DFT results

Q: What does r2SCAN give for tetragonal pentamolybdenum trisilicide (space group #140) (remark: not checked against measurements)?
A: The λe-ph is 0.492, the a-axis transport EPC constant is 0.473, the λtr along the c axis is 0.483 and the ω_log is 22.3 meV.

Task: estimate the PBEsol result for Cu3Sn (space group P63/mmc) (remark: not checked against measurements).
Answer: λe-ph 0.293, a-axis transport EPC constant 0.339, λtr along the c axis 0.287 and ω_log 11.3 meV

Task: estimate the PBEsol result for B2 PdAl (remark: not checked against measurements).
Answer: λe-ph 0.444, transport electron-phonon coupling constant λtr 0.533 and ω_log 13.4 meV

Task: estimate the PBEsol result for tetragonal YPd2Si2 (space group #139) (remark: not checked against measurements).
Answer: λe-ph 0.386, a-axis transport EPC constant 0.440, λtr along the c axis 0.380 and ω_log 16.3 meV

Q: What does RPBE give for D019 Al3Y (remark: not checked against measurements)?
A: The λe-ph is 0.283, the a-axis transport EPC constant is 0.281, the λtr along the c axis is 0.301 and the ω_log is 21.2 meV.

Task: estimate the r2SCAN result for hexagonal Ni3Sn (space group #194) (remark: not checked against measurements).
Answer: λe-ph 0.161, a-axis transport EPC constant 0.169, λtr along the c axis 0.169 and ω_log 17.9 meV

Task: estimate the RPBE result for ScNi2Ga (space group Fm-3m) (remark: not checked against measurements; the phonons aren't converged).
Answer: λe-ph 0.457, transport electron-phonon coupling constant λtr 0.515 and ω_log 11.0 meV

Q: What does r2SCAN + spin-orbit coupling give for cubic MgAg2Zn (space group #225) (remark: not checked against measurements)?
A: The λe-ph is 0.323, the transport electron-phonon coupling constant λtr is 0.333 and the ω_log is 10.6 meV.

Task: estimate the RPBE result for NaCl-type lutetium monosulfide (remark: not checked against measurements; the phonons aren't converged).
Answer: λe-ph 1.02, transport electron-phonon coupling constant λtr 1.52 and ω_log 8.55 meV

Task: estimate the RPBE result for L12 ScPd3 (space group Pm-3m) (remark: not checked against measurements).
Answer: λe-ph 0.245, transport electron-phonon coupling constant λtr 0.268 and ω_log 12.2 meV

Q: What does RPBE give for AlB2-type ScB2 (space group P6/mmm) (remark: not checked against measurements)?
A: The λe-ph is 0.305, the a-axis transport EPC constant is 0.351, the λtr along the c axis is 0.355 and the ω_log is 52.5 meV.

Q: What does r2SCAN give for 6R-calcium disilicide (remark: not checked against measurements)?
A: The λe-ph is 0.206, the a-axis transport EPC constant is 0.220, the λtr along the c axis is 0.141 and the ω_log is 23.4 meV.

Q: What does RPBE give for cubic LiNi2Si (space group #225) (remark: not checked against measurements)?
A: The λe-ph is 0.277, the transport electron-phonon coupling constant λtr is 0.299 and the ω_log is 18.6 meV.

Task: estimate the PBEsol result for C15 Al2Sc (space group #227) (remark: not checked against measurements).
Answer: λe-ph 0.258, transport electron-phonon coupling constant λtr 0.274 and ω_log 25.2 meV

Task: estimate the r2SCAN + spin-orbit coupling result for AuCu3-type MgPd3 (remark: not checked against measurements).
Answer: λe-ph 0.280, transport electron-phonon coupling constant λtr 0.291 and ω_log 11.7 meV

Task: estimate the r2SCAN result for C54 titanium disilicide (a < b < c) (remark: not checked against measurements).
Answer: λe-ph 0.299, a-axis transport EPC constant 0.301, transport electron-phonon coupling constant λtr along b 0.328, λtr along the c axis 0.296 and ω_log 30.8 meV

Task: estimate the r2SCAN + spin-orbit coupling result for tetragonal YAu2Si2 (space group #139) (remark: not checked against measurements).
Answer: λe-ph 0.431, a-axis transport EPC constant 0.465, λtr along the c axis 0.416 and ω_log 12.4 meV

Q: What does r2SCAN give for hexagonal titanium silicon carbide (space group #194) (remark: not checked against measurements)?
A: The λe-ph is 0.383, the a-axis transport EPC constant is 0.401, the λtr along the c axis is 0.422 and the ω_log is 28.5 meV.

Task: estimate the RPBE result for B2 rhodium aluminide (space group #221) (remark: not checked against measurements).
Answer: λe-ph 0.125, transport electron-phonon coupling constant λtr 0.111 and ω_log 19.5 meV

Task: estimate the r2SCAN result for tetragonal ditantalum silicide (space group #140) (remark: not checked against measurements).
Answer: λe-ph 0.409, a-axis transport EPC constant 0.428, λtr along the c axis 0.433 and ω_log 15.3 meV

Task: estimate the PBEsol result for orthorhombic Ca2MgPd2 (space group #71) (remark: not checked against measurements).
Answer: λe-ph 0.153, a-axis transport EPC constant 0.146, transport electron-phonon coupling constant λtr along b 0.157, λtr along the c axis 0.144 and ω_log 14.0 meV

Q: What does r2SCAN + spin-orbit coupling give for hexagonal PdBi (space group #194) (remark: not checked against measurements)?
A: The λe-ph is 0.433, the a-axis transport EPC constant is 0.425, the λtr along the c axis is 0.458 and the ω_log is 8.22 meV.

Task: estimate the RPBE result for MoPt (space group Pmma) (remark: not checked against measurements).
Answer: λe-ph 0.478, a-axis transport EPC constant 0.481, transport electron-phonon coupling constant λtr along b 0.624, λtr along the c axis 0.462 and ω_log 17.6 meV

Task: estimate the PBEsol result for B27-titanium monoboride (remark: not checked against measurements).
Answer: λe-ph 0.270, a-axis transport EPC constant 0.279, transport electron-phonon coupling constant λtr along b 0.336, λtr along the c axis 0.290 and ω_log 38.5 meV